Simulation summary

According to DFT (r2SCAN), Co on the Al site at the coincidence interface between RuAl(110) and Si-terminated 3C-SiC(111) (interfacial solute density of one atom per 1.64 nm², 13:20 surface cells in coincidence at 16.1°, SiC side strained by 0.8% and -1.3%) (remark: not checked against measurements; an idealized interface, with no sites tried inside the SiC; includes a transfer of charge that parted faces wouldn't have) has an E_seg at the SiC fracture surface vs. a bulk RuAl substitutional site (negative = bound) of 1.73 eV.
According to LAK on r2SCAN geometries, an In atom (bonded to 5 O; 3.62 Å from the defect) at an O vacancy with one H 4.1 Å away (charge -1; as H on metal; the missing O was bonded to 1 In and 2 Ga; the metals nearest to the vacant site are In at 1.6 Å, In at 1.6 Å, In at 2.9 Å, In at 3.2 Å and Ga at 3.5 Å) in In-Ga-O in the amorphous phase (In:Ga at. ratio 2:1) (remark: such values missed their lab check, which had only other elements; a learned potential made the glass; metals trap two of the electrons, and in HSE06 such forms are almost never as stable as charge +1) has a C_Q(¹¹⁵In) of -189 MHz.
According to RPBE//r2SCAN+rVV10, the etch step (*Si)(*SiH)2Si• + CHF3(g) → (*Si)(*SiH)2SiF + CHF2(g) (the dangling bond taking F from CHF3) on Si(110) surface with each topmost Si atom bonded to one H atom (in-plane cell area of 1.25 nm²) (remark: r2SCAN+rVV10 missed its lab check on barriers; semilocal DFT tends to lower or remove radicals' barriers) has a forward barrier from the adsorbed state of 1.08 eV, a saddle-point energy relative to the separated-reactant asymptote of 1.18 eV, an Ea,rev (from adsorbed products) of 1.37 eV and a maximum energy increase from any state to any later state along the reaction path, counting desorption of 1.18 eV.
According to ωB97M-V//ωB97X-D3(BJ), the gas-phase ion-pair formation e⁻ + HfCl2(NMe2) → HfCl2⁻ + NMe2⁺ (rearranged) + e⁻ (remark: not checked against measurements) has a thermochemical onset at 0 K of 8.44 eV.